When MgMnO2 (P4/mmm) is calculated with PET-OMat-S (machine-learned potential) (remark: not the ground state), the G<sub>Hill</sub> is 77.03 GPa, the isotropic Young's modulus in the Voigt–Reuss–Hill (VRH) scheme is 195.8 GPa, the highest Γ-point phonon frequency of the simulation cell is 539.6 cm^-1, the Poisson's ratio from the Hill-averaged bulk and shear moduli is 0.271, the aggregate compressional wave velocity V<sub>P</sub> is 7.539 km s⁻¹ and the aggregate shear-wave velocity V<sub>S</sub> is 4.224 km s⁻¹. When trigonal Ga<sub>2</sub>Ni<sub>2</sub>Pb (P-3m1) is calculated with PET-OMat-S (machine-learned potential), the G<sub>Hill</sub> is 23.47 GPa, the isotropic Young's modulus in the Voigt–Reuss–Hill (VRH) scheme is 64.91 GPa, the C11 is 116.4 GPa, the C12 is 83.27 GPa, the C13 is 57.80 GPa and the C33 is 215.5 GPa. We ran GGA-PBEsol on Mg4HgO5 (I4/m) and found that its G<sub>Hill</sub> is 81.47 GPa, its isotropic Young's modulus in the Voigt–Reuss–Hill (VRH) scheme is 207.1 GPa, its C11 is 233.7 GPa, its C12 is 96.30 GPa and its C13 is 112.5 GPa. We ran PET-OMat-S (machine-learned potential) on tetragonal BiCs<sub>2</sub>Mg<sub>2</sub>Sb (P4mm) and found that its G<sub>Hill</sub> is 10.84 GPa, its isotropic Young's modulus in the Voigt–Reuss–Hill (VRH) scheme is 26.31 GPa, its C11 is 38.79 GPa, its C12 is 6.81 GPa, its C13 is 9.14 GPa and its C33 is 17.85 GPa. We ran PET-OMAD-S (machine-learned potential) on trigonal HfN<sub>3</sub>TiW (P-3m1) and found that its G<sub>Hill</sub> is 107.3 GPa, its isotropic Young's modulus in the Voigt–Reuss–Hill (VRH) scheme is 287.0 GPa, its C11 is 414.2 GPa, its C12 is 191.6 GPa, its C13 is 263.8 GPa and its C33 is 370.7 GPa. When triclinic HgO<sub>8</sub>W<sub>2</sub>Zn<sub>3</sub> (P1) is calculated with MACE-MPA-0+D3(BJ) (machine-learned potential), the G<sub>Hill</sub> is 32.36 GPa, the isotropic Young's modulus in the Voigt–Reuss–Hill (VRH) scheme is 83.52 GPa, the highest Γ-point phonon frequency of the simulation cell is 823.0 cm^-1, the Poisson's ratio from the Hill-averaged bulk and shear moduli is 0.290, the aggregate compressional wave velocity V<sub>P</sub> is 3.882 km s⁻¹ and the aggregate shear-wave velocity V<sub>S</sub> is 2.110 km s⁻¹. We ran PET-OMat-S (machine-learned potential) on tetragonal Hf<sub>2</sub>N<sub>4</sub>TiZr (P4mm) and found that its G<sub>Hill</sub> is 139.0 GPa, its isotropic Young's modulus in the Voigt–Reuss–Hill (VRH) scheme is 351.3 GPa, its C11 is 436.8 GPa, its C12 is 203.0 GPa, its C13 is 114.2 GPa and its C33 is 495.5 GPa. We ran MACE-MPA-0 (machine-learned potential) on monoclinic GeSi<sub>3</sub>Ta<sub>2</sub> (Cm) and found that its G<sub>Hill</sub> is 107.9 GPa, its isotropic Young's modulus in the Voigt–Reuss–Hill (VRH) scheme is 266.1 GPa, its Poisson's ratio from the Hill-averaged bulk and shear moduli is 0.233, its aggregate compressional wave velocity V<sub>P</sub> is 5.694 km s⁻¹, its aggregate shear-wave velocity V<sub>S</sub> is 3.361 km s⁻¹ and its θ<sub>D</sub> from the mean sound velocity is 449.3 K. We ran MACE-MPA-0 (machine-learned potential) on rhombohedral Br<sub>6</sub>Ca<sub>2</sub>InNa (R3) and found that its G<sub>Hill</sub> is 7.71 GPa, its isotropic Young's modulus in the Voigt–Reuss–Hill (VRH) scheme is 20.52 GPa, its C11 is 31.27 GPa, its C12 is 17.26 GPa, its C13 is 15.57 GPa and its C33 is 24.44 GPa. We ran PET-MAD-S 1.6 (machine-learned potential) on tetragonal BaLi<sub>2</sub>S<sub>4</sub>Si (I-42m) and found that its G<sub>Hill</sub> is 24.30 GPa, its isotropic Young's modulus in the Voigt–Reuss–Hill (VRH) scheme is 61.71 GPa, its C11 is 80.84 GPa, its C12 is 32.45 GPa, its C13 is 29.84 GPa and its C33 is 61.03 GPa. When NbW2MoSi8 (Cmmm) is calculated with PET-OMat-S (machine-learned potential), the G<sub>Hill</sub> is 153.1 GPa, the isotropic Young's modulus in the Voigt–Reuss–Hill (VRH) scheme is 365.9 GPa, the Poisson's ratio from the Hill-averaged bulk and shear moduli is 0.195, the aggregate compressional wave velocity V<sub>P</sub> is 7.217 km s⁻¹, the aggregate shear-wave velocity V<sub>S</sub> is 4.442 km s⁻¹ and the θ<sub>D</sub> from the mean sound velocity is 606.4 K. We ran MACE-MPA-0 (machine-learned potential) on tetragonal La<sub>4</sub>MgN<sub>2</sub>Ti<sub>2</sub>Zn (I4/mmm) and found that its G<sub>Hill</sub> is 38.98 GPa, its isotropic Young's modulus in the Voigt–Reuss–Hill (VRH) scheme is 98.58 GPa, its C11 is 88.64 GPa, its C12 is 50.57 GPa, its C13 is 49.05 GPa and its C33 is 180.1 GPa. When monoclinic Cd<sub>2</sub>Mg<sub>2</sub>STe<sub>5</sub>Zn<sub>2</sub> (C2) is calculated with SevenNet-0 (machine-learned potential), the G<sub>Hill</sub> is 12.55 GPa, the isotropic Young's modulus in the Voigt–Reuss–Hill (VRH) scheme is 34.08 GPa, the Poisson's ratio from the Hill-averaged bulk and shear moduli is 0.358, the aggregate compressional wave velocity V<sub>P</sub> is 3.461 km s⁻¹, the aggregate shear-wave velocity V<sub>S</sub> is 1.627 km s⁻¹ and the θ<sub>D</sub> from the mean sound velocity is 172.9 K. When hexagonal Cu<sub>3</sub>Ni<sub>2</sub>Sr (P6/mmm) is calculated with GGA-PBEsol, the G<sub>Hill</sub> is 51.11 GPa, the isotropic Young's modulus in the Voigt–Reuss–Hill (VRH) scheme is 133.2 GPa, the C11 is 156.2 GPa, the C12 is 79.48 GPa, the C13 is 83.71 GPa and the C33 is 222.8 GPa. When cubic F<sub>6</sub>InLa (Fm-3m) is calculated with PET-MAD-S 1.6 (machine-learned potential), the G<sub>Hill</sub> is 23.37 GPa, the isotropic Young's modulus in the Voigt–Reuss–Hill (VRH) scheme is 63.45 GPa, the C11 is 184.4 GPa, the C12 is 19.17 GPa, the C44 is 6.27 GPa and the Poisson's ratio from the Hill-averaged bulk and shear moduli is 0.357. When VCu4 (C2/m) is calculated with PET-OMat-S (machine-learned potential) (remark: not the ground state), the G<sub>Hill</sub> is 41.22 GPa, the isotropic Young's modulus in the Voigt–Reuss–Hill (VRH) scheme is 111.4 GPa, the highest Γ-point phonon frequency of the simulation cell is 257.2 cm^-1, the Poisson's ratio from the Hill-averaged bulk and shear moduli is 0.351, the aggregate compressional wave velocity V<sub>P</sub> is 4.657 km s⁻¹ and the aggregate shear-wave velocity V<sub>S</sub> is 2.233 km s⁻¹. We ran PET-OMat-S (machine-learned potential) on rhombohedral AlGa<sub>3</sub>NP<sub>3</sub> (R3m) and found that its G<sub>Hill</sub> is 49.52 GPa, its isotropic Young's modulus in the Voigt–Reuss–Hill (VRH) scheme is 125.0 GPa, its C11 is 153.0 GPa, its C12 is 58.13 GPa, its C13 is 42.01 GPa and its C33 is 198.2 GPa. When BaSnSb2O8 (P-3m1) is calculated with SevenNet-0 (machine-learned potential), the G<sub>Hill</sub> is 17.35 GPa, the isotropic Young's modulus in the Voigt–Reuss–Hill (VRH) scheme is 47.10 GPa, the C11 is 115.5 GPa, the C12 is 64.74 GPa, the C13 is 23.97 GPa and the C33 is 70.90 GPa. We ran HSE on orthorhombic Al<sub>3</sub>Ga<sub>3</sub>Y<sub>2</sub> (Pmmm) and found that its G<sub>Hill</sub> is 53.55 GPa, its isotropic Young's modulus in the Voigt–Reuss–Hill (VRH) scheme is 129.4 GPa, its Poisson's ratio from the Hill-averaged bulk and shear moduli is 0.208, its aggregate compressional wave velocity V<sub>P</sub> is 5.345 km s⁻¹, its aggregate shear-wave velocity V<sub>S</sub> is 3.246 km s⁻¹ and its θ<sub>D</sub> from the mean sound velocity is 399.4 K. When rhombohedral Ge<sub>2</sub>MgO<sub>8</sub>Zn<sub>3</sub> (R-3m) is calculated with rigid-ion Morse (force field), the G<sub>Hill</sub> is 89.72 GPa, the isotropic Young's modulus in the Voigt–Reuss–Hill (VRH) scheme is 230.8 GPa, the highest Γ-point phonon frequency of the simulation cell is 886.4 cm^-1, the ΔE<sub>mix</sub> vs. Fd-3m Mg<sub>2</sub>GeO<sub>4</sub> and Fd-3m Zn<sub>2</sub>GeO<sub>4</sub> is 0.863 meV/atom, the Poisson's ratio from the Hill-averaged bulk and shear moduli is 0.286 and the aggregate compressional wave velocity V<sub>P</sub> is 7.199 km s⁻¹. We ran PET-MAD-S 1.6 (machine-learned potential) on hexagonal AsBeCs (P6<sub>3</sub>/mmc) and found that its G<sub>Hill</sub> is 30.17 GPa, its isotropic Young's modulus in the Voigt–Reuss–Hill (VRH) scheme is 71.67 GPa, its energy relative to the C2/m phase is 94.57 meV/atom, its Poisson's ratio from the Hill-averaged bulk and shear moduli is 0.188, its aggregate compressional wave velocity V<sub>P</sub> is 4.138 km s⁻¹ and its aggregate shear-wave velocity V<sub>S</sub> is 2.566 km s⁻¹. We ran GGA-PBEsol on Ga3PAsSb (C222) and found that its G<sub>Hill</sub> is 40.44 GPa, its isotropic Young's modulus in the Voigt–Reuss–Hill (VRH) scheme is 100.8 GPa, its Poisson's ratio from the Hill-averaged bulk and shear moduli is 0.246, its calculated Vickers hardness (empirical relation) is 6.107 GPa and its aggregate compressional wave velocity V<sub>P</sub> is 4.841 km s⁻¹. When monoclinic CdCl<sub>6</sub>Ta<sub>2</sub> (C2/m) is calculated with rVV10, the G<sub>Hill</sub> is 10.31 GPa, the isotropic Young's modulus in the Voigt–Reuss–Hill (VRH) scheme is 27.13 GPa and the Poisson's ratio from the Hill-averaged bulk and shear moduli is 0.316. We ran AM05 on hexagonal MoN<sub>2</sub>Zn (P6<sub>3</sub>/mmc) and found that its G<sub>Hill</sub> is 115.6 GPa, its isotropic Young's modulus in the Voigt–Reuss–Hill (VRH) scheme is 304.4 GPa, its C11 is 533.7 GPa, its C12 is 201.8 GPa and its C13 is 138.2 GPa. When monoclinic Au<sub>3</sub>Ga<sub>2</sub>Mg<sub>4</sub>Pt (C2) is calculated with PET-OMat-S (machine-learned potential), the G<sub>Hill</sub> is 28.89 GPa, the isotropic Young's modulus in the Voigt–Reuss–Hill (VRH) scheme is 77.42 GPa, the highest Γ-point phonon frequency of the simulation cell is 266.9 cm^-1, the ΔE<sub>mix</sub> vs. Immm Mg<sub>2</sub>Pt<sub>2</sub>Ga and Immm Mg<sub>2</sub>Au<sub>2</sub>Ga is 0.753 meV/atom, the Poisson's ratio from the Hill-averaged bulk and shear moduli is 0.340 and the aggregate compressional wave velocity V<sub>P</sub> is 3.655 km s⁻¹. We ran MACE-MPA-0 (machine-learned potential) on orthorhombic CdTa<sub>2</sub>O<sub>6</sub> (cadmium metatantalate) (Imm2) and found that its G<sub>Hill</sub> is 79.24 GPa, its isotropic Young's modulus in the Voigt–Reuss–Hill (VRH) scheme is 205.1 GPa, its Poisson's ratio from the Hill-averaged bulk and shear moduli is 0.294, its aggregate compressional wave velocity V<sub>P</sub> is 5.854 km s⁻¹, its aggregate shear-wave velocity V<sub>S</sub> is 3.162 km s⁻¹ and its θ<sub>D</sub> from the mean sound velocity is 443.7 K. We ran PET-MAD-S 1.6 (machine-learned potential) on BaSrAuSb (F-43m) and found that its G<sub>Hill</sub> is 17.45 GPa, its isotropic Young's modulus in the Voigt–Reuss–Hill (VRH) scheme is 45.11 GPa, its C11 is 74.94 GPa, its C12 is 16.88 GPa, its C44 is 12.25 GPa and its Poisson's ratio from the Hill-averaged bulk and shear moduli is 0.292. We ran SevenNet-0 (machine-learned potential) on NiPdAg4 (Pmmm) and found that its G<sub>Hill</sub> is 19.15 GPa, its isotropic Young's modulus in the Voigt–Reuss–Hill (VRH) scheme is 54.25 GPa, its Poisson's ratio from the Hill-averaged bulk and shear moduli is 0.416, its aggregate compressional wave velocity V<sub>P</sub> is 3.622 km s⁻¹, its aggregate shear-wave velocity V<sub>S</sub> is 1.372 km s⁻¹ and its θ<sub>D</sub> from the mean sound velocity is 183.1 K. We ran GGA-PBEsol on CdPtH6 (R-3) and found that its G<sub>Hill</sub> is 13.01 GPa, its isotropic Young's modulus in the Voigt–Reuss–Hill (VRH) scheme is 34.37 GPa, its C11 is 57.48 GPa, its C12 is 13.52 GPa and its C13 is 16.35 GPa. We ran MACE-MPA-0 (machine-learned potential) on HfZr2TiN4 (Cmmm) and found that its G<sub>Hill</sub> is 131.1 GPa, its isotropic Young's modulus in the Voigt–Reuss–Hill (VRH) scheme is 336.6 GPa, its Poisson's ratio from the Hill-averaged bulk and shear moduli is 0.284, its aggregate compressional wave velocity V<sub>P</sub> is 7.205 km s⁻¹, its aggregate shear-wave velocity V<sub>S</sub> is 3.959 km s⁻¹ and its θ<sub>D</sub> from the mean sound velocity is 581.5 K. We ran SevenNet-l3i5 (machine-learned potential) on tetragonal CdMgPb<sub>2</sub>Sb<sub>4</sub> (I-4) and found that its G<sub>Hill</sub> is 6.69 GPa, its isotropic Young's modulus in the Voigt–Reuss–Hill (VRH) scheme is 18.67 GPa, its C11 is 36.10 GPa, its C12 is 25.36 GPa, its C13 is 26.52 GPa and its C33 is 39.15 GPa. We ran SevenNet-l3i5 (machine-learned potential) on monoclinic Ba<sub>2</sub>Mg<sub>2</sub>Se<sub>3</sub>Te (Pm) and found that its G<sub>Hill</sub> is 15.93 GPa, its isotropic Young's modulus in the Voigt–Reuss–Hill (VRH) scheme is 41.03 GPa, its highest Γ-point phonon frequency of the simulation cell is 223.8 cm^-1, its ΔE<sub>mix</sub> vs. R3m BaMgTe<sub>2</sub> and R3m BaMgSe<sub>2</sub> is 1.298 meV/atom, its Poisson's ratio from the Hill-averaged bulk and shear moduli is 0.288 and its aggregate compressional wave velocity V<sub>P</sub> is 3.375 km s⁻¹.